DFT results

DFT-PBEsol predicts that cubic CuTeF₆ (Fm3̄m) has a bulk modulus B of 76 GPa.
DFT-PBEsol predicts that monoclinic Cs₂CaCd₂S₄ (C2/m) has a bulk modulus B of 29 GPa.
rVV10 gives rhombohedral Ga₂SnGeSe₂ (R3m) a bulk modulus B of 33 GPa.
SevenNet-0 (machine-learned potential) predicts that LaZnGa2 (P4/mmm) has a bulk modulus B of 59 GPa.
DFT-PBEsol gives tetragonal Mg₂CdZn₂S₅ (I4̄m2) a bulk modulus B of 66 GPa.
GAM gives HfPdAgAl (F-43m) a bulk modulus B of 132 GPa.
DFT-PBEsol gives monoclinic Y₂C₃N₆ (C2/m) a bulk modulus B of 109 GPa.
DFT-PBEsol gives InGaAl2P3Sb (Cm) a bulk modulus B of 71 GPa.
MACE-MPA-0 (machine-learned potential) gives Hf8Rh2AgAu (I4/mmm) a bulk modulus B of 151 GPa.
rev-vdW-DF2 gives rhombohedral Pb₄GeCSn₂ (R3m) a bulk modulus B of 30 GPa.
DFT-PBEsol predicts that tetragonal W₄MoC₄ (I4/m) has a bulk modulus B of 313 GPa.
PET-MAD-S 1.6 (machine-learned potential) predicts that Zn2Ge (Fm-3m) has a bulk modulus B of 69 GPa.
DFT-PBEsol predicts that trigonal MgYIr₂Ga₂ (P3̄m1) has a bulk modulus B of 119 GPa.
PET-OMat-S (machine-learned potential) predicts that hexagonal AuMg₅ (P6̄2m) has a bulk modulus B of 47 GPa.
MACE-MPA-0 (machine-learned potential) gives rhombohedral Ge₄C (R3m) a bulk modulus B of 85 GPa.
EAM (force field) predicts that orthorhombic Ti₃Mo (Immm) has a bulk modulus B of 133 GPa.